DFT results

Formula; Method; Effective work function φ_eff [eV]
ZrN/1.8 nm HfO2/0.7 nm SiO2 (cap plane: 1 Zr, O-plane vacancies: 3, contact-plane vacancies: 4, 2nd plane: 1 C); PBEsol interface line-up with HSE06 oxide band edges; 4.31
WC/HfO2 (2.3 nm)/SiO2 (0.7 nm); PBEsol interface line-up with HSE06 oxide band edges; 4.17
TaC/HfO2 (2.3 nm)/SiO2 (0.5 nm) with 3 N in the oxygen plane and 3 Ru in the contact plane; PBEsol interface line-up with HSE06 oxide band edges; 4.48
TiN/HfO2 (2.1 nm)/SiO2 (0.5 nm) stack with 1 Y in the cap plane, 3 N in the O plane and 4 Mo in the contact plane; PBEsol interface line-up with HSE06 oxide band edges; 4.74
HfN gate on 2.1 nm HfO2 with a 0.5 nm SiO2 interfacial layer and 3 C in the oxygen plane; PBEsol interface line-up with HSE06 oxide band edges; 4.44
TiC/HfO2 (1.8 nm)/SiO2 (0.7 nm) with 1 N in the oxygen plane and 4 Hf in the contact plane; PBEsol interface lineup with HSE06 oxide band edges; 3.83
NbN/HfO2 (1.4 nm)/SiO2 (0.8 nm) with 1 C and 2 N in the oxygen plane, 3 Hf and 1 Y in the contact plane and 4 C in the second plane; PBEsol interface lineup with HSE06 oxide band edges; 4.09